Computed values

Calculations on a (001) film of PtAl (about 7 Å thick, with Ge for the outermost Al) with LDA yield an E_vac − EF of 4.90 eV.
Calculations on the (110) surface of BaSrO2 (space group P4/mmm) (5.4 Å film) with MACE-MPA-0 (machine-learned potential) yield a γ_surf of 0.31 J/m2.
Calculations on triclinic Li2Sb2Se3S (space group P1) with PET-OMat-S (machine-learned potential) (remark: doubtful: the cell and its end members may not have kept one structure) yield a formation energy referenced to the C2/c phases of LiSbS2 and LiSbSe2 of -4.855 meV/atom.
With PBEsol, we obtain for monoclinic In2Ga2P3Bi (space group Cm) a minimum nearest-neighbour distance of 2.365 Å.